Calculated properties

Within DFT (PBEsol), PbMoF₆ (P312) (-1.5% [0001] uniaxial strain) is found to have a magnetization M of 0.25 μB/atom.
MnCo5Tl6 (Cmmm) was studied in DFT (PBEsol), where its magnetization M equals 0.63 μB/atom.
Within HSE06 hybrid DFT, PdCo3Au3In5 (P3m1) is found to have a magnetization M of 0.46 μB/atom.
Within DFT (PBEsol), Sr2CoAsO6 (I4/m) (remark: not the ground state) is found to have a magnetization M of 0.40 μB/atom.